Calculated properties

When GaAl3PSb3 (R3m) is calculated with PBEsol, the DOS near EF (about ±0.2 eV) is 0.044 states/eV per atom. We ran LDA on PdHF6 (C2/m) and found that its DOS near EF (about ±0.2 eV) is 0.754 states/eV per atom.